Computed values

formula; case; theory; remark; initial-state E_B(defective) − E_B(pristine) for Hf 4f, averaged over 2 atoms 2.0 Å from the defect center [eV]; Hf 4f initial-state CLS (binding-energy scale, perfect-crystal reference) of one atom at a distance of 2.7 Å from the defect centre [eV]; initial-state Hf 4f core-level binding-energy shift relative to the perfect crystal (single atom 3.1 Å from the defect center, lower value of the 2 inequivalent sites at that distance) [eV]; initial-state ΔE_B(Hf 4f) w.r.t. perfect crystal (one atom at r = 3.1 Å from defect center, higher-valued of 2 site types at this r) [eV]
baddeleyite-type hafnium oxide; C(O)–C(O) complex, charge 0, on the O site with 4 Hf at 2.14 to 2.25 Å and the O site with 3 Hf at 2.04 to 2.14 Å; r2SCAN meta-GGA; "such values missed their lab check, which had only other elements; the frozen core may make Hf's shifts 10 to 20% too large"; -1.00; 0.18; 0.22; 0.36